First-principles data

TASK gives H interstitial close to the Ge(001)/HfO2 interface (0.5 Å into the Ge from interface 2, the lower (001) face of Ge against HfO2, bonded to 1 O at charge +1, bonded to 1 O at charge -1) (remark: one site in one model; shallow levels aren't counted; the H stays a proton, with its electrons on the stack's own atoms; its depth differs with its charge) a stable charge with the Fermi level at the VBM of Ge of 1 e and a stable charge with the Fermi level at the CBM of Ge of -1 e.

DFT-HSE06 predicts that interstitial H near the interface of GeO2 on Ge(110) (7.7 Å into the Ge from interface 1, bonded to 2 Ge at charge +1, bonded to 1 Ge at charge -1) (remark: one site in one model; shallow levels aren't counted; its depth differs with its charge) has a stable charge with the Fermi level at the VBM of Ge of 1 e and a stable charge with the Fermi level at the CBM of Ge of -1 e.

TASK gives a vacant O site with N introduced at the defect near the boundary between Al2O3 and (001)-oriented Ge (a-Al2O3, 0.4 Å from interface 1 = upper Ge(001) surface in contact with Al2O3) (remark: one site in one model; shallow levels aren't counted) a stable charge with the Fermi level at the VBM of Ge of 0.00 e and a stable charge with the Fermi level at the CBM of Ge of -1 e.